DFT results

Ni3PdGe2Si2 in Pm
functional: PBE
cell volume per atom: 13.7 A^3/atom

C in R-3m, -3% biaxial strain in the (0001) plane
functional: rev-vdW-DF2
remark: without LO-TO splitting
highest optical phonon frequency at Γ: 1745 cm^-1
experiment: unstrained C (diamond, Fd-3m): highest zone-centre phonon 1332 cm⁻¹ (single crystal, Raman)